Calculated properties

When BiAsTeSe2 in R3m is calculated with HSE06 + SOC, the intrinsic carrier concentration at 300 K is 1.4e+16 cm⁻³, the intrinsic carrier concentration at 600 K is 7.4e+17 cm⁻³ and the intrinsic carrier concentration at 900 K is 4.8e+18 cm⁻³.
When cubic Nb3Sb2Te5 in I-43m, cubic is calculated with HSE06 + SOC, the intrinsic carrier concentration at 600 K is 2.6e+15 cm⁻³ and the intrinsic carrier concentration at 900 K is 2.5e+17 cm⁻³.
When tetragonal In2CdGeAs4 in I-42m, tetragonal is calculated with HSE06 + SOC, the intrinsic carrier concentration at 300 K is 1.9e+14 cm⁻³, the intrinsic carrier concentration at 600 K is 5.3e+16 cm⁻³ and the intrinsic carrier concentration at 900 K is 4.9e+17 cm⁻³.
When tetragonal Sc2O2Te in I4/mmm, tetragonal is calculated with HSE06 + SOC, the intrinsic carrier concentration at 300 K is 2.9e+15 cm⁻³, the intrinsic carrier concentration at 600 K is 1.3e+18 cm⁻³ and the intrinsic carrier concentration at 900 K is 1.2e+19 cm⁻³.
We ran r2SCAN + SOC on InGa2Sb3 in Cc (remark: The undoped crystal's own electrons and holes change the coefficient by 10 μV/K or more up to 10¹⁸ per cm³ at 300 K, up to 10¹⁹ at 600 K and up to 10¹⁹ at 900 K, and the second set's often at heavier doping and lower temperature too. Those values, of which some even have their sign reversed, hang on the gap, and on giving electrons and holes the same relaxation time. r2SCAN usually makes a gap too narrow. HSE06 gives these bands a gap of 0.40 eV) and found that its intrinsic carrier concentration at 300 K is 5.5e+16 cm⁻³, its intrinsic carrier concentration at 600 K is 5.9e+17 cm⁻³ and its intrinsic carrier concentration at 900 K is 2.9e+18 cm⁻³.
When tetragonal ThSiS in I4/mmm, tetragonal is calculated with HSE06 + SOC, the intrinsic carrier concentration at 300 K is 3.6e+20 cm⁻³, the intrinsic carrier concentration at 600 K is 4.1e+20 cm⁻³ and the intrinsic carrier concentration at 900 K is 5.1e+20 cm⁻³.
When As2Se3 in P-1 is calculated with HSE06 + SOC, the intrinsic carrier concentration at 900 K is 1.2e+15 cm⁻³.
We ran r2SCAN + SOC on tetragonal AlCuPt2 in P4/mmm, tetragonal (remark: The undoped crystal's own electrons and holes change the coefficient by 10 μV/K or more up to 10²¹ per cm³ at 300 K, up to 10²¹ at 600 K and up to 10²¹ at 900 K, and the second set's often at heavier doping and lower temperature too. Those values hang on the overlap, and on giving electrons and holes the same relaxation time) and found that its intrinsic carrier concentration at 300 K is 2e+21 cm⁻³, its intrinsic carrier concentration at 600 K is 2e+21 cm⁻³ and its intrinsic carrier concentration at 900 K is 2.1e+21 cm⁻³.